Simulation summary

alpha-Al2O3, substitutional calcium impurity at the aluminum site next to a substitutional zinc impurity at the aluminum site, energetically preferred configuration in each charge state by HSE06 (remark: not checked against measurements) => relaxation volume in charge state 0 18.6 Å3, formation energy sensitivity to equibiaxial tensile strain in the (001) plane for the defect with charge 0, ∂E_form/∂ε -489 meV/%, rate of change of the formation energy with uniaxial-stress tensile strain along [100], q = 0, lowest value over orientations -248 meV/%, strain derivative of the defect formation energy for uniaxial stress along [100] (tensile strain positive), charge state 0, maximum over defect orientations -121 meV/%
the reaction Ru(CH2CHCH2)2* → Ru(CH2CHCH2)(CH2CHCH)* + H* on Ru(0001) by r²SCAN+rVV10//rev-vdW-DF2 (remark: the same calculation in rev-vdW-DF2 missed its lab check) => intrinsic activation energy of the surface step, from the adsorbed reactant 0.23 eV
m-HfO2(001), aminated, with bridging NH2 and bridging OH densities of 3.8 and 3.8 per nm² respectively, band of the bend of OH bonded to three Hf (the higher in wavenumber of 2 such; one mode per cell) at the reacting site after the step N-H* + HfCl4 → N-HfCl3* + HCl, in-plane cell area of 1.1 nm² by rev-vdW-DF2 (remark: not checked against measurements; the product may have lower forms) => I_IR per cell (E ⊥ surface) 0.7 km/mol
Rh2Si (space group Pnma), Co2Si-type structure, axes b < a < c, in shear on (101) along [010], other stresses relaxed by r²SCAN => minimum optical phonon frequency at Γ (10.5% shear strain, imaginary shown as negative) 2.37 THz
the reaction Al(CH3)F* → Al(CH3)* + F* on Al-terminated D023-ZrAl3(110) by rev-vdW-DF2 => d_TS(Al-F), breaking bond 3.37 Å, magnitude of the imaginary frequency at the transition state in the rigid-slab approximation 73 cm^-1, q_ads(TS), net Bader charge -0.96 e, E_ZPE(TS) − E_ZPE(IS) -0.02 eV
wurtzite GaN (space group P63mc), interstitial Au, charge +2, spin 1/2, about Cs symmetry, nucleus: Ga with 4 N at 1.94 to 1.96 Å, 3.24 Å from the atom with the most spin by r²SCAN on HSE06 geometries => nuclear quadrupole coupling constant (NQCC) of gallium-69 2.81 MHz, integrated spin magnetization in the atom's Voronoi volume -0.001 electrons
Cl diffusion along the coincidence interface of Mo(110) with Ru(0001), coincidence lattice with 15:16 surface cells, θ = 24.7°, ε(Ru) = 3%, 0.9% by RPBE (remark: the same calculation in r2SCAN missed its lab check; an idealized interface) => E_seg relative to the most stable bulk Mo site (negative = bound) -1.19 eV
amorphous-phase Ga2O3, Ga atom (bonded to 4 O; 2.53 Å from the defect) at interstitial H (charge -1; as a hydroxyl; nearest metals Ga at 2.5 Å, Ga at 2.5 Å, Ga at 2.7 Å, Ga at 3.2 Å and Ga at 3.2 Å) by LAK on r²SCAN geometries (remark: such values missed their lab check; a learned potential made the glass; metals trap two of the electrons; the sign means little, as η is near 1) => quadrupole interaction constant C_Q of the ⁷¹Ga nucleus 18.3 MHz
AlH(CH3)2* → AlH(CH3)* + CH3* on Al/Ni-terminated NiAl(110) with 22.4 Ni/nm² preadsorbed, in-plane cell area 0.94 nm² by rev-vdW-DF2 (remark: this method puts whole depositions too far uphill; the surface itself rearranges; the program warned about an electronic state; the layer rearranges into a higher form than its reference, and a lower one may exist; an adsorbed state may be short-lived; it may split as it lands; the layer rearranges into a lower form than its reference) => energy change of the surface reaction, each species adsorbed on its own -0.17 eV
Al2O3 film on the GaN(0001) substrate, O atom (bonded to 3 Al at 1.79 to 1.85 Å; 2.5 Å from the defect's centre; 1.0 Å into the amorphous Al2O3 from the interface at the N face (000-1) of GaN) at an N vacancy (charge +3; 0.9 Å into the GaN from the interface at the N face (000-1) of GaN) in a stack by PBEsol ΔSCF on HSE06 geometries (remark: atoms' shifts narrowly missed their lab check; one small model of the interface; the glass has partly ordered) => O 1s BE shift vs. the same atom without the defect 1.52 eV, O 1s binding-energy shift excluding final-state screening, vs. the same atom with no defect 1.58 eV, O 1s ΔBE, final-state part (with defect minus without, same atom) -0.06 eV
diamond cubic Si (space group #227), gold on a lattice site next to iron at an interstitial site, charge 0, spin 3/2, about Cs symmetry, nucleus: Fe with 9 Si at 2.40 to 2.91 Å and 1 Au at 2.56 Å, part of the defect and with the most spin by DD-PBE0 on HSE06 geometries => integrated spin magnetization in the atom's Voronoi volume 2.516 electrons
reaction Ti(CH3)Cl3* → TiCl3* + CH3* on Si-terminated C54-TiSi2(111) precovered with 8.8 CH3 per nm², in-plane cell area 1.36 nm² by r²SCAN+rVV10//rev-vdW-DF2 (remark: the same calculation in rev-vdW-DF2 missed its lab check on clean surfaces' barriers; the surface itself rearranges; an adsorbed state may be short-lived; it may split as it lands; the layer rearranges into a higher form than its reference, and a lower one may exist; may include a further rebuilding of the surface; only an estimate, as no saddle converged) => intrinsic activation energy of the surface step, from the adsorbed reactant 2.14 eV
gas-phase reaction TiBr3I + HI → TiBr2I2 + HBr by r²SCAN-D4//ωB97X-D3(BJ) (remark: the same calculation in ωB97M-V missed its lab check on activation energies) => H(TS) − H(separated reactants) at 298 K on the singlet (S = 0) surface 50.7 kJ/mol
diamond-cubic Ge (space group #227), carbon–vacancy pair, at the measured lattice, charge -1, spin 1/2, about Cs symmetry, nucleus: Ge with 1 C at 1.99 Å and 3 Ge at 2.48 to 2.51 Å, 1.99 Å from the atom with the most spin, mean of 3 alike by r²SCAN on HSE06 geometries (remark: sensitive to the k-mesh) => integrated spin magnetization in the atom's Voronoi volume -0.015 electrons
bare (100)-oriented copper surface, O atom (bonded to C, and to 2 Cu of the surface; one of 2 alike) of intact adsorbed Mo(CO)6, surface concentration Γ = 0.99 nm⁻² by RPBE ΔSCF on r²SCAN+rVV10 geometries (remark: not checked against measurements; at best metastable, as a reacted form is lower) => O 1s XPS chemical shift (work function of the adsorbate-free surface added) from O bound to C in gas-phase molybdenum hexacarbonyl -3.90 eV
the intermediate in the aqueous oxidation of the Si-C bond of Si(OH)F2-CH2SiH3 (a cluster model of SiC or SiCO) by H2O2, 3 further explicit waters, etchant at 1 mol/L, multistep oxidation; at this point: adduct by B3LYP-D4/C-PCM => interatomic distance r(Si-C) for the bond to the departing group 1.863 Å
amorphous multicomponent oxide with In, Ga and Zn cations in a mole ratio of 2:1:1, Zn atom (neighbours O at 1.86, 1.94, 2.05 and 2.12 Å; nearest metal Zn at 2.71 Å; 2.72 Å from the defect) at an O vacancy (charge +2; the missing O was bonded to 2 In, 1 Ga and 1 Zn; nearest metals In at 2.1 Å, Ga at 2.4 Å, In at 2.7 Å, Zn at 2.7 Å and In at 3.5 Å) by r²SCAN ΔSCF (remark: not checked against measurements; a learned potential made the glass; without the cell's charged background, about 0.2 eV higher per unit of positive charge) => Zn 2p XPS binding energy shift vs. the mean over Zn atoms in the defect-free film -0.13 eV
α-cristobalite SiO2(101) surface with 4.9 single silanol groups per nm², band of the Si-O stretch of O bonded to Ga and Si (mixed with the Ga-O stretch of O bonded to Ga and Si; one mode per cell) at the reacting site before the step Ga-O-H* + HfCl4 → Ga-O-HfCl3* + HCl (earlier: GaMe3 binds at O-H and loses Me as CH4, then H2O replaces the grafted group's Me with OH, releasing CH4 (twice)), in-plane cell area of 1.6 nm² by r²SCAN+rVV10 => mean bond distance of the stretching bonds 1.596 Å, longitudinal Cartesian force constant between the bonded atoms 30.8 eV/Å², share of the assigned vibration in the band 68 %
reactant complex of the gas-phase protolysis Mo(N(CH3)2)4 + N2H4 → Mo(N(CH3)2)3(NH2NH) + HN(CH3)2, 2S+1 = 1 by ωB97M-V//ωB97X-D3(BJ) (remark: not checked against measurements) => relative enthalpy ΔH at 298 K (isolated reactants taken as zero) -22.3 kJ/mol
amorphous sp² network of BN, reaction B-N + H2 → B-H + H-N of one molecule with one B-N bond, at one 1.51 Å bond picked for a low transition state and for a low product, with the attacked B bonded to 3 N, and the leaving N to 3 B at angles of 105° and 135° to the bond, at the transition state by r²SCAN+rVV10 (remark: the glass is a bond-switching model) => imaginary frequency (rest of the glass fixed) 809 cm^-1, B–N distance (attacked atom to leaving atom) 1.99 Å, separation between the B under attack and the incoming molecule's attacking H 1.36 Å, H(attacking)–H(transferred) distance 0.91 Å, d(N_leaving–H_transferred) 1.56 Å
gaseous Ni(CO)(N2), name: carbonyl(dinitrogen)nickel by G0W0@ωB97X-D3(BJ)//ωB97X-D3(BJ) (remark: not checked against measurements) => BE of occupied level 1 (levels counted from the highest, degeneracies grouped) 7.3 eV, BE of occupied level 2 (levels counted from the highest, degeneracies grouped) 7.3 eV, BE of occupied level 3 (levels counted from the highest, degeneracies grouped) 7.9 eV, BE of occupied level 4 (levels counted from the highest, degeneracies grouped) 15.0 eV, BE of occupied level 5 (levels counted from the highest, degeneracies grouped) 15.7 eV, BE of occupied level 6 (levels counted from the highest, degeneracies grouped) 16.6 eV
cubic AlAs (space group #216), recoil event initiated on the aluminum sublattice, PKA coordinated by 4 As, 144-atom supercell, 0 K, recoil about 3° off [110] and 38° from the direction to a bonded neighbor, impact parameter 0.2 Å with the Al atom 4.0 Å ahead, single trajectory, PKA energy 11.9 eV by r²SCAN molecular dynamics => E_kin of the PKA at 407.79 fs 0.09 eV, E_kin of the PKA at 607.45 fs 0.11 eV
vapor-phase conversion of RuOF4 and Zn(C2H5)2 into RuO(C2H5)F3 and Zn(C2H5)F by exchange of ligands by PW6B95-D3(BJ)//ωB97X-D3(BJ) (ωB97X-V for some structures) (remark: not checked against measurements; a lower saddle may exist) => H(TS) − H(separated reactants) at 298 K on the singlet (S = 0) surface -26.2 kJ/mol
interstitial H in amorphous In-Ti oxide (In:Ti = 5:1), 155-atom sample no. 2 by HISS + transition-state theory with r²SCAN prefactors (remark: a learned potential made the glass; the activation energy is too high, to judge by measurements on In-Ga-Zn oxides) => lg(D / cm² s⁻¹) at 100 °C for q = +1 -22.3, lg(D / cm² s⁻¹) at 200 °C for q = +1 -17.6, lg(D / cm² s⁻¹) at 300 °C for q = +1 -14.5, lg(D / cm² s⁻¹) at 400 °C for q = +1 -12.3
amorphous multicomponent oxide with In, Ga and Zn cations in a mole ratio of 5:1:6, O atom (bonded to 3 In and 1 Zn at 2.05 to 2.37 Å), no defects, quench #5 by r²SCAN with semicore states (remark: such values missed their lab check; a learned potential made the glass) => ¹⁷O quadrupolar coupling constant C_Q 2.18 MHz
WSi2 (space group I4/mmm), Hf migration by the vacancy mechanism, on W's site, paired with a vacancy of W, rich limits set by the pure elements or spontaneous vacancies, ignoring other compounds by optB86b-vdW on r²SCAN geometries (remark: the same calculation in r2SCAN missed its lab check; may not be converged with the cell's size; an upper bound; diffusion in real samples may be far faster) => diffusion activation energy at the equilibrium vacancy concentration under W-rich conditions 9.34 eV, diffusion activation energy at the equilibrium vacancy concentration under Si-rich conditions 8.42 eV
Ga3AlP4 (space group P-43m), Hf on Ga's site, an ordered alloy, with the pure elements as reservoirs by rev-vdW-DF2 with HSE06 band edges (remark: not checked against measurements) => defect formation enthalpy with the Fermi energy at midgap 0.78 eV, preferred defect charge q with the electron chemical potential at mid-gap 1 e
PtSSe/HfS2 heterobilayer (top/bottom) in AbC/AcB stacking, upper layer Se-Pt-S bottom to top, sites labeled bottom to top, uppercase for anions and lowercase for cations, strained to the same lattice parameter by rev-vdW-DF2 (remark: not checked against measurements; sensitive to the choice of valence shells) => vertical separation between the closest atomic planes of neighboring layers 3.034 Å
the aqueous cleavage of the Si-Si bond of SiH3-SiH3 (a cluster model of silicon) by HF, 1 further explicit water, etchant at 1 mol/L, direct path with no adduct by PBE0-D3(BJ)/SMD//B3LYP-D4 (remark: this method missed its lab check; the change with temperature is unreliable; a structure keeps a stray imaginary mode) => per-bond log10 TST rate (rate in s⁻¹) for 1 M etchant at T = 80 °C -10.1
wet-etch step in which H3PO4 in water breaks the Si-O bond of the SiGe cluster model SiH(GeH3)2-OH, 3 added explicit waters, c(etchant) = 1 mol/L, associative path instead of the lowest path located by PBE0-D3(BJ)/SMD//B3LYP-D4 (remark: this method missed its lab check; rough, as a constrained structure stands in for a saddle) => effective activation Gibbs energy at 25 °C (maximum rise above the lowest preceding minimum, reactants included) 60.9 kJ/mol
diamond (C), nickel on a lattice site, charge 0, spin 1, about C3v symmetry, nucleus: Ni with 4 C at 1.76 to 1.77 Å, part of the defect and with the most spin by DD-PBE0 on HSE06 geometries (remark: transition-metal guests' couplings missed their lab check; much of the isotropic part may be the PAW potential's error; the orbital term is left out, and may be large) => ⁶¹Ni isotropic hyperfine coupling constant a_iso 18.2 MHz
cubic ScAl (space group #221), isolated 1.86 nm thick (100) slab, thickness 11 atomic layers, two Al-terminated surfaces, T = 300 K, I ∥ [011] by PBEsol on rescaled r²SCAN geometries (remark: not checked against measurements) => Sharvin conductance per unit width 10.1 G₀/nm, ballistic conductance normalised to cross-sectional area 0.425 ×10¹⁵ S/m², ballistic conductance per unit area relative to bulk 1.12, conductivity ratio σ/σ_bulk assuming equal, constant relaxation times 1.03